Computed values

We ran r²SCAN on a (11-20)-oriented surface of CaPd4Ga3 [P63/mmc] and found that its work function is 4.19 eV.